First-principles data

1. orthorhombic YSc₂InAlN₅ (Imm2): r2SCAN mass density 5.505 g/cm3, average nearest-neighbor distance ⟨dNN⟩ 2.203 Å, lattice parameter a 3.180 Å, b 4.615 Å, c 16.06 Å, average nearest-neighbor distance around Sc (CN = 6) 2.253 Å
2. hexagonal InGaBN₃ (P6₃/m): rev-vdW-DF2 mass density 4.690 g/cm3, average nearest-neighbor distance ⟨dNN⟩ 1.628 Å, lattice parameter a 5.329 Å, c 6.833 Å, average nearest-neighbor distance around B (CN = 3) 1.463 Å, average nearest-neighbor distance around Ga (CN = 3) 1.856 Å